1. InGaZnO$_4$ (IGZO) [P2/m], V$_{\mathrm{Zn}}$-Al$_{\mathrm{Zn}}$, with its cations ordered, net spin 1 μB at charge +2 and 0 μB at charge +1: r²SCAN + one-dimensional multiphonon theory with HSE06 coupling (remark: one charge is never the lowest (negative U); from an extrapolated curve; such values missed their lab check badly, and real capture can be far faster) direct multiphonon capture cross-section at 300 K (hole capture at charge +1) 1.8e-22 cm²
2. zinc-blende Si$_{0.5}$Ge$_{0.5}$ [F$\bar{4}$3m], Ir$_{\mathrm{Si}}$ center, an ordered alloy, net spin 1 μB at charge 0 and 0 μB at charge -1: DD-r²SCAN + one-dimensional multiphonon theory with HSE06 coupling (remark: the same atoms are lower as another defect; the spin is unsure; from an extrapolated curve; other routes probably dominate; such values missed their lab check badly, and real capture can be far faster) direct multiphonon capture cross-section at 300 K (hole capture at charge -1) 2.9e-24 cm²
3. wurtzite gallium nitride [P6$_3$mc], H$_{\mathrm{i}}$-S$_{\mathrm{N}}$, net spin 1 μB at charge +1 and 0 μB at charge 0, in a metastable form at charge +1: DD-r²SCAN + one-dimensional multiphonon theory with HSE06 coupling (remark: one charge is never the lowest (negative U); the pair isn't bound at some charges; from an extrapolated curve; other routes probably dominate; such values missed their lab check badly, and real capture can be far faster) direct multiphonon capture cross-section at 300 K (electron capture at charge +1) 2e-15 cm²
4. baddeleyite (zirconia), N$_{\mathrm{i}}$ center, net spin 1 μB at charge 0 and 0 μB at charge -1, in a metastable form at charge 0: HSE06 + one-dimensional multiphonon theory (remark: one charge is never the lowest (negative U); depends on where the coupling is taken; such values missed their lab check badly, and real capture can be far faster) direct multiphonon capture cross-section at 300 K (electron capture at charge 0) 1.2e-20 cm², direct multiphonon capture cross-section at 150 K (electron capture at charge 0) 3e-21 cm², direct multiphonon capture cross-section at 450 K (electron capture at charge 0) 4.9e-20 cm², direct multiphonon capture coefficient at 300 K (electron capture at charge 0) 8.2e-14 cm³/s, activation energy of the capture cross-section near 300 K (electron capture at charge 0) 0.08 eV
5. A-lanthanum oxide, N$_{\mathrm{O}}$ center, net spin 0 μB at charge +1 and 1 μB at charge 0, in a metastable form at charge +1: HSE06 + one-dimensional multiphonon theory (remark: one charge is never the lowest (negative U); a lower electronic state was found; the host also self-traps holes; such values missed their lab check badly, and real capture can be far faster) direct multiphonon capture cross-section at 300 K (hole capture at charge 0) 2.4e-17 cm², direct multiphonon capture cross-section at 150 K (hole capture at charge 0) 2.3e-18 cm², direct multiphonon capture cross-section at 450 K (hole capture at charge 0) 6.6e-17 cm², direct multiphonon capture coefficient at 300 K (hole capture at charge 0) 1.9e-10 cm³/s, activation energy of the capture cross-section near 300 K (hole capture at charge 0) 0.08 eV
6. HfZrO4 [Pc], Ga on Hf's site next to a vacancy of O, on the O site with 2 Hf + 1 Zr neighbours at a mean 2.11 Å, net spin 1 μB at charge 0 and 0 μB at charge -1: DD-r²SCAN + one-dimensional multiphonon theory with HSE06 coupling (remark: one charge is never the lowest (negative U); one vibration describes it poorly; such values missed their lab check badly, and real capture can be far faster) direct multiphonon capture cross-section at 300 K (electron capture at charge 0) 2.1e-18 cm²
7. rutile SnO2 [P42/mnm], Bi on Sn's site, net spin 0 μB at charge +1 and 1 μB at charge 0: HSE06 + one-dimensional multiphonon theory (remark: from an extrapolated curve; near or past the s-wave limit, so it only shows fast capture; such values missed their lab check badly, and real capture can be far faster) direct multiphonon capture cross-section at 300 K (electron capture at charge +1) 6.1e-13 cm², direct multiphonon capture cross-section at 150 K (electron capture at charge +1) 1.1e-12 cm², direct multiphonon capture cross-section at 450 K (electron capture at charge +1) 4.5e-13 cm², direct multiphonon capture coefficient at 300 K (electron capture at charge +1) 1.5e-05 cm³/s, activation energy of the capture cross-section near 300 K (electron capture at charge +1) -0.02 eV
8. 4H-silicon carbide [P6$_3$mc], N$_{\mathrm{i}}$-S$_{\mathrm{C}}$, on the hexagonal site of C, net spin 1 μB at charge 0 and 0 μB at charge -1, in a metastable form at charge 0: DD-r²SCAN + one-dimensional multiphonon theory with HSE06 coupling (remark: one charge is never the lowest (negative U); such values missed their lab check badly, and real capture can be far faster) direct multiphonon capture cross-section at 300 K (electron capture at charge 0) 1.8e-19 cm²
9. zinc-blende GaAs [F-43m], Pd on Ga's site, net spin 3 μB at charge 0 and 2 μB at charge -1: HSE06 + one-dimensional multiphonon theory (remark: the spin is unsure; from an extrapolated curve; other routes probably dominate; such values missed their lab check badly, and real capture can be far faster) direct multiphonon capture cross-section at 300 K (hole capture at charge -1) 6.2e-17 cm², direct multiphonon capture cross-section at 150 K (hole capture at charge -1) 1.3e-18 cm², direct multiphonon capture cross-section at 450 K (hole capture at charge -1) 4.3e-16 cm², direct multiphonon capture coefficient at 300 K (hole capture at charge -1) 9.5e-10 cm³/s, activation energy of the capture cross-section near 300 K (hole capture at charge -1) 0.14 eV
10. wurtzite ZnO [P63mc], In on Zn's site next to a vacancy of Zn, net spin 2 μB at charge +1 and 1 μB at charge 0: DD-r²SCAN + one-dimensional multiphonon theory with HSE06 coupling (remark: from an extrapolated curve; such values missed their lab check badly, and real capture can be far faster) direct multiphonon capture cross-section at 300 K (hole capture at charge 0) 1.7e-14 cm²
11. rutile TiO2 [P42/mnm], Re on Ti's site, net spin 0 μB at charge +3 and 1 μB at charge +2: r²SCAN + one-dimensional multiphonon theory with HSE06 coupling (remark: depends on the cell's size; the host also self-traps holes; other routes probably dominate; such values missed their lab check badly, and real capture can be far faster) direct multiphonon capture cross-section at 300 K (hole capture at charge +2) 8.4e-19 cm²
12. cubic zinc telluride, V$_{\mathrm{Te}}$ center, net spin 1 μB at charge +1 and 0 μB at charge 0: HSE06 + one-dimensional multiphonon theory (remark: one charge is never the lowest (negative U); one vibration describes it poorly; other routes probably dominate; such values missed their lab check badly, and real capture can be far faster) direct multiphonon capture cross-section at 300 K (electron capture at charge +1) 1.3e-16 cm², direct multiphonon capture cross-section at 150 K (electron capture at charge +1) 3.1e-18 cm², direct multiphonon capture cross-section at 450 K (electron capture at charge +1) 8e-16 cm², direct multiphonon capture coefficient at 300 K (electron capture at charge +1) 4.6e-09 cm³/s, activation energy of the capture cross-section near 300 K (electron capture at charge +1) 0.13 eV
13. theta-Al2O3 [C2/m], vacancy of Al, on the Al site with 4 O neighbours at a mean 1.77 Å, net spin 3 μB at charge 0 and 2 μB at charge -1: r²SCAN + one-dimensional multiphonon theory with HSE06 coupling (remark: the spin is unsure; from an extrapolated curve; near or past the s-wave limit, so it only shows fast capture; such values missed their lab check badly, and real capture can be far faster) direct multiphonon capture cross-section at 300 K (hole capture at charge -1) 7.1e-14 cm²
14. β-gallium oxide [C2/m], V$_{\mathrm{Ga}}$-N$_{\mathrm{O}}$, on the Ga site with 4 O neighbours at a mean 1.84 Å and the O site with 3 Ga neighbours at a mean 1.87 Å, net spin 2 μB at charge 0 and 1 μB at charge -1: HSE06 + one-dimensional multiphonon theory (remark: one charge is never the lowest (negative U); the host also self-traps holes; from an extrapolated curve; other routes probably dominate; such values missed their lab check badly, and real capture can be far faster) direct multiphonon capture cross-section at 300 K (hole capture at charge -1) 9.9e-18 cm², direct multiphonon capture cross-section at 150 K (hole capture at charge -1) 2.8e-18 cm², direct multiphonon capture cross-section at 450 K (hole capture at charge -1) 3.8e-17 cm², direct multiphonon capture coefficient at 300 K (hole capture at charge -1) 6e-11 cm³/s, activation energy of the capture cross-section near 300 K (hole capture at charge -1) 0.07 eV
15. BN (boron nitride) [F$\bar{4}$3m], N$_{\mathrm{B}}$ center, net spin 1 μB at charge -1 and 0 μB at charge -2, in a metastable form at charge -2: DD-r²SCAN + one-dimensional multiphonon theory with HSE06 coupling (remark: depends on where the coupling is taken; such values missed their lab check badly, and real capture can be far faster) direct multiphonon capture cross-section at 300 K (electron capture at charge -1) 7e-19 cm²
16. antiferrodistortive strontium titanate, Al$_{\mathrm{Ti}}$ center, net spin 2 μB at charge +1 and 1 μB at charge 0: HSE06 + one-dimensional multiphonon theory (remark: one charge is never the lowest (negative U); depends on the cell's size; may include a distortion of the host itself; from an extrapolated curve; other routes probably dominate; such values missed their lab check badly, and real capture can be far faster) direct multiphonon capture cross-section at 300 K (electron capture at charge +1) 1.2e-22 cm², direct multiphonon capture cross-section at 150 K (electron capture at charge +1) 1.4e-23 cm², direct multiphonon capture cross-section at 450 K (electron capture at charge +1) 1.1e-21 cm², direct multiphonon capture coefficient at 300 K (electron capture at charge +1) 1.4e-15 cm³/s, activation energy of the capture cross-section near 300 K (electron capture at charge +1) 0.12 eV
17. silicon-I, Ga$_{\mathrm{Si}}$-Ga$_{\mathrm{Si}}$, net spin 0 μB at charge 0 and 1 μB at charge -1: HSE06 + one-dimensional multiphonon theory (remark: from an extrapolated curve; such values missed their lab check badly, and real capture can be far faster) direct multiphonon capture cross-section at 300 K (electron capture at charge 0) 3.5e-16 cm², direct multiphonon capture cross-section at 150 K (electron capture at charge 0) 1.9e-16 cm², direct multiphonon capture cross-section at 450 K (electron capture at charge 0) 3.9e-16 cm², direct multiphonon capture coefficient at 300 K (electron capture at charge 0) 7.2e-09 cm³/s, activation energy of the capture cross-section near 300 K (electron capture at charge 0) 0.01 eV
18. m-hafnium oxide, N$_{\mathrm{i}}$-Ti$_{\mathrm{Hf}}$, net spin 1 μB at charge +2 and 0 μB at charge +1: DD-r²SCAN + one-dimensional multiphonon theory with HSE06 coupling (remark: a lower electronic state was found; the host also self-traps holes; such values missed their lab check badly, and real capture can be far faster) direct multiphonon capture cross-section at 300 K (hole capture at charge +1) 5.9e-18 cm²
19. β-silicon nitride, P$_{\mathrm{Si}}$-P$_{\mathrm{Si}}$, net spin 1 μB at charge +1 and 0 μB at charge 0, in a metastable form at charge +1: DD-r²SCAN + one-dimensional multiphonon theory with HSE06 coupling (remark: it has rearranged away from the named sites; one charge is never the lowest (negative U); from an extrapolated curve; other routes probably dominate; depends on where the coupling is taken; such values missed their lab check badly, and real capture can be far faster) direct multiphonon capture cross-section at 300 K (electron capture at charge +1) 5.5e-24 cm²
20. α-quartz SiO2 [P3221], Al on Si's site next to C on Si's site, net spin 2 μB at charge +1 and 1 μB at charge 0: HISS + one-dimensional multiphonon theory with HSE06 coupling (remark: the carrier changes its orbital on the way; from an extrapolated curve; near or past the s-wave limit, so it only shows fast capture; such values missed their lab check badly, and real capture can be far faster) direct multiphonon capture cross-section at 300 K (hole capture at charge 0) 1.7e-14 cm²
21. cubic indium oxide, Os$_{\mathrm{In}}$ center, on the In site with 6 O neighbours at a mean 2.18 Å, net spin 3 μB at charge +2 and 2 μB at charge +1: r²SCAN + one-dimensional multiphonon theory with HSE06 coupling (remark: from an extrapolated curve; depends on where the coupling is taken; such values missed their lab check badly, and real capture can be far faster) direct multiphonon capture cross-section at 300 K (electron capture at charge +2) 3.4e-15 cm²
22. zinc-blende GaP [F-43m], Li on Ga's site, net spin 1 μB at charge -1 and 0 μB at charge -2: HSE06 + one-dimensional multiphonon theory (remark: from an extrapolated curve; other routes probably dominate; such values missed their lab check badly, and real capture can be far faster) direct multiphonon capture cross-section at 300 K (hole capture at charge -2) 2.8e-14 cm², direct multiphonon capture cross-section at 150 K (hole capture at charge -2) 1.2e-14 cm², direct multiphonon capture cross-section at 450 K (hole capture at charge -2) 5.6e-14 cm², direct multiphonon capture coefficient at 300 K (hole capture at charge -2) 4e-07 cm³/s, activation energy of the capture cross-section near 300 K (hole capture at charge -2) 0.04 eV
23. zircon (ZrSiO$_4$), N$_{\mathrm{O}}$ center, net spin 2 μB at charge +3 and 1 μB at charge +2, in a metastable form at charge +2: HISS + one-dimensional multiphonon theory with HSE06 coupling (remark: one charge is never the lowest (negative U); the same atoms are lower as another defect; the repulsion is overstated; such values missed their lab check badly, and real capture can be far faster) direct multiphonon capture cross-section at 300 K (hole capture at charge +2) 1.7e-21 cm²
24. cubic gallium antimonide, Cr$_{\mathrm{Ga}}$ center, net spin 3 μB at charge 0 and 4 μB at charge -1: r²SCAN + one-dimensional multiphonon theory with HSE06 coupling (remark: may be a broken-symmetry spin state; from an extrapolated curve; other routes probably dominate; such values missed their lab check badly, and real capture can be far faster) direct multiphonon capture cross-section at 300 K (electron capture at charge 0) 3.2e-21 cm²
25. cubic diamond (carbon), V$_{\mathrm{C}}$-N$_{\mathrm{C}}$, net spin 0 μB at charge +1 and 1 μB at charge 0: r²SCAN + one-dimensional multiphonon theory with HSE06 coupling (remark: may be a broken-symmetry spin state; other routes probably dominate; such values missed their lab check badly, and real capture can be far faster) direct multiphonon capture cross-section at 300 K (hole capture at charge 0) 1.7e-17 cm²
26. 2H-tungsten diselenide, V$_{\mathrm{W}}$ center, net spin 2 μB at charge 0 and 3 μB at charge -1, in a metastable form at charge 0: HSE06 + one-dimensional multiphonon theory (remark: the spin is unsure; the carrier changes its orbital on the way; from an extrapolated curve; other routes probably dominate; such values missed their lab check badly, and real capture can be far faster) direct multiphonon capture cross-section at 300 K (hole capture at charge -1) 1.9e-20 cm², direct multiphonon capture cross-section at 150 K (hole capture at charge -1) 1.5e-23 cm², direct multiphonon capture cross-section at 450 K (hole capture at charge -1) 1e-18 cm², direct multiphonon capture coefficient at 300 K (hole capture at charge -1) 2.5e-13 cm³/s, activation energy of the capture cross-section near 300 K (hole capture at charge -1) 0.27 eV
27. w-aluminum nitride, O$_{\mathrm{N}}$ center, net spin 0 μB at charge +1 and 1 μB at charge 0: HISS + one-dimensional multiphonon theory with HSE06 coupling (remark: one charge is never the lowest (negative U); from an extrapolated curve; near or past the s-wave limit, so it only shows fast capture; such values missed their lab check badly, and real capture can be far faster) direct multiphonon capture cross-section at 300 K (electron capture at charge +1) 1.2e-13 cm²
28. rhombohedral LaAlO3 [R-3c], Co on Al's site, net spin 2 μB at charge 0 and 3 μB at charge -1, in a metastable form at charge 0: HSE06 + one-dimensional multiphonon theory (remark: a lower electronic state was found; other routes probably dominate; such values missed their lab check badly, and real capture can be far faster) direct multiphonon capture cross-section at 300 K (hole capture at charge -1) 1.1e-16 cm², direct multiphonon capture cross-section at 150 K (hole capture at charge -1) 1.2e-16 cm², direct multiphonon capture cross-section at 450 K (hole capture at charge -1) 1.5e-16 cm², direct multiphonon capture coefficient at 300 K (hole capture at charge -1) 7.9e-10 cm³/s, activation energy of the capture cross-section near 300 K (hole capture at charge -1) 0.01 eV